Computed values

Within vdW-DF-C09, Ba2Ta5Nb3O12 [Fmmm, orthorhombic] (remark: doubtful: it includes the strain energy of another functional's geometry) is found to have an energy of mixing from BaNb4O6 and BaTa4O6 in the P4/mmm structure of -8.709 meV/atom.